According to DFT (r2SCAN), Ni3S8 (R-3, No. 148) (remark: the magnetic order is undecided) has a maximum magnetic moment on an individual atom of 1.10 Bohr magnetons, a μ_0M_s of 0.07 T, a spin polarization ratio at the Fermi energy (absolute value) of 27 % and an energy of the lowest non-ferromagnetic order relative to the ferromagnetic state of -25 meV per magnetic atom.